DFT results

[RPBE] Co-doped (11-22)[1-100] symmetric tilt grain boundary in hcp Ru, areal solute density 1.06 atoms/nm² (remark: the same calculation in r2SCAN missed its lab check): energy change on moving the solute from its most stable bulk Ru site to the most stable segregation site (negative if bound) = -0.10 eV